DFT results

When Li3Fe3TeO8 [R-3m] (-0.8% uniaxial strain along [0001]) is calculated with r2SCAN+rVV10 (remark: doubtful), the density of states within about 0.4 eV of the Fermi level is 0.234 states/eV per atom and the spin polarisation near the Fermi level is -99.98 %.
When monoclinic Ti6CN5 [P2/m] is calculated with DFT-LDA, the density of states within about 0.4 eV of the Fermi level is 0.393 states/eV per atom.
When PbHfCSn [P3m1] is calculated with DFT-LDA, the density of states within about 0.4 eV of the Fermi level is 0.411 states/eV per atom.
When orthorhombic TaWN2 [Pmm2] is calculated with DFT (PBE), the density of states within about 0.4 eV of the Fermi level is 0.401 states/eV per atom.
We ran SCAN on monoclinic VNbO4 [Pc] and found that its density of states within about 0.4 eV of the Fermi level is 0.165 states/eV per atom, its spin polarisation near the Fermi level is 85.70 % and its largest spin moment on one atom is 1.734 μB.
We ran revPBE+U on orthorhombic KEuPd5Ag5 [Cmm2] (remark: doubtful) and found that its density of states within about 0.4 eV of the Fermi level is 0.366 states/eV per atom and its spin polarisation near the Fermi level is 2.77 %.
When monoclinic WTi3O8 [Cm] (-0.8% (001) biaxial strain) is calculated with DFT-LDA, the density of states within about 0.4 eV of the Fermi level is 0.218 states/eV per atom, the energy relative to the unstrained cell is 1.950 meV/atom and the mean in-plane stress, positive in tension is -3.038 GPa.
When PbGe15 [P3m1] is calculated with DFT (PBE), the density of states within about 0.4 eV of the Fermi level is 0.083 states/eV per atom.